Computed values

Cu6AlGe [P-6m2] by DFT-r2SCAN => enthalpy of formation -0.07 eV atom⁻¹
NaLaTe2 [R-3m] by PBEsol+D3(BJ) => enthalpy of formation -1.33 eV atom⁻¹